Calculations on the reaction MoH2(C5H5)* + H2 → MoH3(C5H5)* + H* (with that H on an atom that held the fragment) on amorphous Si3N4 with 4.3 NH2 and 4.3 NH per nm², carrying the product of N-H* + MoCp2H2 → N-MoH2(C5H5)* + CpH (1.16 nm² cell) with r2SCAN+rVV10 (remark: one patch of a glass that a learned potential made; the slab has a lower form) yield a H–N separation at the saddle point for the bond that forms of 1.38 Å, a Mo–H separation at the saddle point for the bond that forms of 1.90 Å, a H-H separation in the transition state, bond broken in the reaction of 0.98 Å, a lower bound on the imaginary frequency of the transition state of 1037 cm⁻¹ and a ΔZPE‡ relative to the separated reactants of 0.12 eV.